First-principles data

Compound & Symmetry & Theory & Remark & Energy relative to the Pbam structure [meV/atom] \\
\hline
monoclinic SnCd$_2$O$_4$ & C2/m & SCAN+rVV10 & doubtful: it includes the strain energy of another functional's geometry & 92.48 \\